DFT results

CaGa10O16(0001) surface (R3m, no. 160) | r2SCAN | γ_surf 0.88 J m⁻²